DFT results

We ran RPBE on Al4ZnCdO8 [C2/m] (remark: doubtful: it includes the strain energy of another functional's geometry) and found that its formation energy is -2.14 eV per atom. We ran PET-OMAD-S+D3(BJ) (machine-learned potential) on a neutral S-on-Se antisite (site 1 of 3) in Sb4SSe3Te2 [P1] (30-atom cell, from the pure elements) and found that its formation energy is -0.13 eV. We ran PBE on Ti2SeS [Imm2] and found that its mean Fermi velocity is 2.155 10⁵ m/s. When Bi3SbSe3Te3 [Pm] is calculated with LDA (remark: doubtful: the gap is so narrow that the bands may be inverted), the mean electron effective mass is 0.11 electron masses. We ran PBE on a neutral copper vacancy defect in C15 Cu2Mg (24-atom supercell, Mg-rich conditions) and found that its formation energy is 0.88 eV. When the (100) surface of petříčekite (CuSe2) (5.0 Å thick) is calculated with LDA, the work function is 5.15 eV. When Si2CGe [R3m] is calculated with PBE+D3(BJ), the volume is 15.8 Å³ per atom. When SnGeO4 (010) [Cmmm] (13.1 Å thick) is calculated with rigid-ion Morse (force field), the surface energy is 1.89 J/m².